Formula  Symmetry  System  Method  Remark  Highest zone-center phonon frequency [cm⁻¹]
InGaAl2N4  I-4, #82  (001)-plane biaxial strain: +3%  r2SCAN  without LO-TO splitting  703